DFT results

two-atom system of uncharged Cu and Ag in free space, lowest electronic state found, relative to the separate atoms | scalar-relativistic r2SCAN (remark: not checked against measurements) | V(r = 0.3 Å) 8565.3 eV | V(r = 0.35 Å) 5752.0 eV | V(r = 0.4 Å) 3994.1 eV | V(r = 0.45 Å) 2877.0 eV | V(r = 0.5 Å) 2082.9 eV | V(r = 0.6 Å) 1086.3 eV
two-atom system of uncharged Na and Mg in free space, lowest electronic state found, relative to the separate atoms | scalar-relativistic MP2 (remark: not checked against measurements) | V(r = 2.4 Å) 0.808 eV | V(r = 2.6 Å) 0.437 eV | V(r = 2.8 Å) 0.219 eV | V(r = 3 Å) 0.099 eV
two-atom system of uncharged N and Sn in free space, lowest electronic state found, relative to the separate atoms | scalar-relativistic PBE0 (remark: not checked against measurements) | V(r = 1 Å) 57.61 eV | V(r = 1.1 Å) 35.36 eV | V(r = 1.2 Å) 20.62 eV | V(r = 1.3 Å) 11.01 eV | V(r = 1.4 Å) 4.902 eV | V(r = 1.5 Å) 1.177 eV
two-atom system of uncharged Ti and Cu in free space, lowest electronic state found, relative to the separate atoms | scalar-relativistic MP2 (remark: not checked against measurements) | V(r = 1.1 Å) 44.20 eV | V(r = 1.8 Å) 1.108 eV
two-atom system of uncharged Se and Hf in free space, lowest electronic state found, relative to the separate atoms | scalar-relativistic PBE0 (remark: not checked against measurements; lacks spin-orbit coupling, which matters here) | V(r = 1.6 Å) 10.43 eV | V(r = 1.8 Å) 0.348 eV | V(r = 2 Å) -3.900 eV | V(r = 2.2 Å) -5.253 eV
two-atom system of uncharged Rb and Y in free space, lowest electronic state found, relative to the separate atoms | scalar-relativistic CCSD(T) (remark: not checked against measurements) | V(r = 1 Å) 205.9 eV | V(r = 1.1 Å) 141.8 eV | V(r = 1.2 Å) 98.91 eV | V(r = 1.3 Å) 68.83 eV | V(r = 1.4 Å) 48.61 eV | V(r = 1.5 Å) 34.74 eV
an isolated pair of neutral Cr and Ge atoms, lowest electronic state found, relative to the separate atoms | scalar-relativistic MP2 (remark: not checked against measurements) | V(r = 2 Å) 0.155 eV | V(r = 2.2 Å) -0.782 eV
two-atom system of uncharged Si and Ge in free space, lowest electronic state found, relative to the separate atoms | scalar-relativistic ωB97M-V (remark: not checked against measurements) | V(r = 1.1 Å) 43.92 eV | V(r = 1.2 Å) 28.68 eV | V(r = 1.3 Å) 18.33 eV | V(r = 1.4 Å) 11.19 eV | V(r = 1.5 Å) 6.284 eV | V(r = 1.6 Å) 2.976 eV
two-atom system of uncharged Ta and Au in free space, lowest electronic state found, relative to the separate atoms | scalar-relativistic ωB97M-V (remark: not checked against measurements; lacks spin-orbit coupling, which matters here) | V(r = 1.1 Å) 188.9 eV | V(r = 1.2 Å) 118.4 eV | V(r = 1.3 Å) 74.69 eV | V(r = 1.4 Å) 47.19 eV | V(r = 1.5 Å) 29.73 eV | V(r = 1.6 Å) 18.36 eV
two-atom system of uncharged Mn and Co in free space, lowest electronic state found, relative to the separate atoms | scalar-relativistic ωB97M-V (remark: not checked against measurements) | V(r = 0.25 Å) 7364.6 eV | V(r = 0.3 Å) 4735.5 eV | V(r = 0.35 Å) 3216.2 eV | V(r = 0.4 Å) 2282.8 eV | V(r = 0.45 Å) 1599.4 eV | V(r = 0.5 Å) 1112.2 eV
an isolated pair of neutral Co and Xe atoms, lowest electronic state found, relative to the separate atoms | scalar-relativistic PBE0 (remark: not checked against measurements) | V(r = 1.3 Å) 43.19 eV | V(r = 1.4 Å) 28.21 eV | V(r = 1.5 Å) 18.49 eV | V(r = 1.6 Å) 12.14 eV | V(r = 1.8 Å) 5.350 eV | V(r = 2 Å) 2.541 eV
two-atom system of uncharged Nb and In in free space, lowest electronic state found, relative to the separate atoms | scalar-relativistic r2SCAN (remark: not checked against measurements) | V(r = 1.4 Å) 45.44 eV | V(r = 1.5 Å) 30.64 eV | V(r = 1.6 Å) 20.54 eV | V(r = 1.8 Å) 8.832 eV | V(r = 2 Å) 3.043 eV | V(r = 2.2 Å) 0.063 eV
an isolated pair of neutral Se and In atoms, lowest electronic state found, relative to the separate atoms | scalar-relativistic ωB97M-V (remark: not checked against measurements; the basis may hold a barely bound electron too tightly) | V(r = 0.4 Å) 4801.9 eV
two-atom system of uncharged Cr and Pt in free space, lowest electronic state found, relative to the separate atoms | scalar-relativistic r2SCAN (remark: not checked against measurements) | V(r = 0.7 Å) 717.1 eV | V(r = 0.8 Å) 408.2 eV | V(r = 0.9 Å) 240.1 eV
an isolated pair of neutral Co and Y atoms, lowest electronic state found, relative to the separate atoms | scalar-relativistic CCSD(T) (remark: not checked against measurements) | V(r = 2 Å) -1.671 eV
an isolated pair of neutral C and Si atoms, lowest electronic state found, relative to the separate atoms | scalar-relativistic Hartree-Fock (remark: not checked against measurements) | V(r = 0.7 Å) 88.78 eV | V(r = 0.8 Å) 57.75 eV | V(r = 0.9 Å) 37.67 eV | V(r = 1 Å) 23.70 eV | V(r = 1.1 Å) 14.03 eV | V(r = 1.2 Å) 7.413 eV
two-atom system of uncharged F and Fe in free space, lowest electronic state found, relative to the separate atoms | scalar-relativistic LDA (remark: not checked against measurements) | V(r = 0.125 Å) 11302.2 eV | V(r = 0.15 Å) 8173.2 eV | V(r = 0.2 Å) 4637.0 eV | V(r = 0.25 Å) 2874.1 eV | V(r = 0.3 Å) 1915.3 eV | V(r = 0.35 Å) 1338.8 eV
two-atom system of uncharged C and Cd in free space, lowest electronic state found, relative to the separate atoms | scalar-relativistic Hartree-Fock (remark: not checked against measurements) | V(r = 1.6 Å) 3.471 eV | V(r = 1.8 Å) 0.758 eV | V(r = 2 Å) -0.289 eV
an isolated pair of neutral Ar and Xe atoms, lowest electronic state found, relative to the separate atoms | scalar-relativistic Hartree-Fock (remark: the same calculation in r2SCAN missed its lab check on noble gases' repulsion below 80 eV) | V(r = 2 Å) 10.09 eV | V(r = 2.2 Å) 5.781 eV | V(r = 2.4 Å) 3.255 eV | V(r = 2.6 Å) 1.806 eV | V(r = 2.8 Å) 0.989 eV | V(r = 3 Å) 0.536 eV
two-atom system of uncharged Sr and Hg in free space, lowest electronic state found, relative to the separate atoms | scalar-relativistic MP2 (remark: not checked against measurements) | V(r = 1 Å) 264.9 eV | V(r = 1.1 Å) 170.5 eV | V(r = 1.2 Å) 112.3 eV | V(r = 1.3 Å) 75.44 eV | V(r = 1.4 Å) 51.55 eV | V(r = 1.5 Å) 35.84 eV
two-atom system of uncharged F and Te in free space, lowest electronic state found, relative to the separate atoms | scalar-relativistic ωB97M-V (remark: not checked against measurements) | V(r = 0.5 Å) 925.1 eV | V(r = 0.6 Å) 522.5 eV | V(r = 0.7 Å) 314.7 eV | V(r = 0.8 Å) 198.3 eV | V(r = 0.9 Å) 124.9 eV | V(r = 1 Å) 75.12 eV
two-atom system of uncharged Rh and La in free space, lowest electronic state found, relative to the separate atoms | scalar-relativistic LDA (remark: not checked against measurements) | V(r = 0.35 Å) 9226.7 eV | V(r = 0.4 Å) 6394.2 eV | V(r = 0.45 Å) 4605.8 eV | V(r = 0.5 Å) 3392.0 eV | V(r = 0.6 Å) 1889.2 eV | V(r = 0.7 Å) 1085.1 eV
an isolated pair of neutral Ag and Sn atoms, lowest electronic state found, relative to the separate atoms | scalar-relativistic r2SCAN (remark: not checked against measurements) | V(r = 0.35 Å) 8937.1 eV | V(r = 0.4 Å) 6175.1 eV | V(r = 0.45 Å) 4469.1 eV | V(r = 0.5 Å) 3330.6 eV | V(r = 0.6 Å) 1897.9 eV | V(r = 0.7 Å) 1089.8 eV
an isolated pair of neutral Tc and Sb atoms, lowest electronic state found, relative to the separate atoms | scalar-relativistic PBE0 (remark: not checked against measurements) | V(r = 2.4 Å) -2.169 eV